Rb2KAuO2 (rubidium potassium gold oxide) [Pnnm]; r2SCAN+rVV10; oxygen 2p occupation number per atom: 5.2; occupied O 2p band center relative to the valence band maximum: -1.72 eV
intermetallic Sc2PtIn [P4/mmm]; r2SCAN; scandium electric field gradient (Vzz): 0.93 ×10²¹ V/m²; electric field gradient asymmetry η at the scandium nucleus: 0.00; modulus of the scandium nuclear quadrupole coupling e²Qq/h: 4.97 MHz; highest pure quadrupole resonance frequency of scandium: 1.07 MHz; indium electric field gradient (Vzz): -6.06 ×10²¹ V/m²; electric field gradient asymmetry η at the indium nucleus: 0.00
AgMnF4 (silver manganese fluoride) [I41md]; r2SCAN+U; onset of opposite-spin states below the top of the valence band: 0.35 eV; conduction band edge splitting ΔEc between spin channels: 1.80 eV
Sr2Fe2Si2C [C2/m]; r2SCAN; Sr-4d N(EF) per eV per Sr atom: 0.29; Fe-3d N(EF) per eV per Fe atom: 1.01; Si-3p N(EF) per eV per Si atom: 0.27; C-2p N(EF) per eV per C atom: 0.18
intermetallic SrLaMg2Rh [P4/mmm]; r2SCAN; average atomic basin volume of strontium from Bader analysis: 27.2 Å^3; average atomic basin volume of lanthanum from Bader analysis: 30.2 Å^3; average atomic basin volume of magnesium from Bader analysis: 18.4 Å^3; average atomic basin volume of rhodium from Bader analysis: 55.7 Å^3
intermetallic SrIr2Ga5 [Immm]; r2SCAN; bare plasma frequency ωpl: 4.62 eV; rms band velocity at the Fermi level: 6.06 ×10⁵ m/s; ρ0 × λ: 14.5 ×10⁻¹⁶ Ω m²; min. plasma freq.: 4.23 eV; largest principal plasma frequency: 5.29 eV; product of bulk resistivity and mean free path (ρ0λ) along the optimal axis: 11.6 ×10⁻¹⁶ Ω m²
In2Te2Se [I41md]; HSE06; calculated lowest direct bandgap: 1.91 eV; calculated Eg (with SOC): 1.75 eV; calculated SOC-corrected minimum direct gap: 1.75 eV
Cs2AgFe3F12 (cesium silver iron fluoride) [P-1]; HSE06; calculated electronic band gap: 3.0 eV